With AM05, we obtain for monoclinic GaIn5Sb5As (Cm) an energy of mixing from In5GaAs6 and In5GaSb6 in the Cm structure of 19.51 meV/atom.